Within HSE06 ΔSCF on r²SCAN+rVV10 geometries, a surface Ga atom (bonded to 3 As, and to O of the adsorbate; 0.6 Å below the adsorbate-free surface's top heavy atom) beside intact adsorbed acetylacetone (enol) on In₀.₅Ga₀.₅As(110) (clean surface) (coverage 0.69 per nm²) (remark: its lab check passed, but had no case like this; the alloy is an ordered stand-in) is found to have a Ga 2p3/2 CLS relative to the substrate component of 0.18 eV.

A surface Ga atom (bonded to 3 O, and to O of the adsorbate; 0.1 Å above the adsorbate-free surface's top heavy atom) beside intact adsorbed hexafluoroacetylacetone (enol) on clean (010) surface of β-Ga₂O₃ (coverage 0.73 per nm²) was studied in r²SCAN ΔSCF on r²SCAN+rVV10 geometries (remark: its lab check passed, but had no case like this; the surface is metastable, as it has a lower form; at best metastable, as a reacted form is lower; a bond of the surface opens), where its Ga 2p3/2 CLS relative to the substrate component equals 0.47 eV, its initial-state Ga 2p3/2 chemical shift referenced to the substrate signal equals 0.41 eV and its screening component of the substrate-referenced gallium 2p3/2 binding-energy shift equals 0.06 eV.

A surface Ga atom (bonded to 3 N, and to N of the adsorbate; level with the adsorbate-free surface's top heavy atom) beside reacted SiH3(NiPr2) (split into C6H16NSi (on Ga and N) and H (on Ga)) on GaN(101̄0) (clean surface) (coverage 1.01 per nm²) was studied in r²SCAN ΔSCF on r²SCAN+rVV10 geometries (remark: its lab check passed, but had no case like this; other products may be lower), where its Ga 2p3/2 CLS relative to the substrate component equals 0.43 eV, its initial-state Ga 2p3/2 chemical shift referenced to the substrate signal equals 0.38 eV and its screening component of the substrate-referenced gallium 2p3/2 binding-energy shift equals 0.05 eV.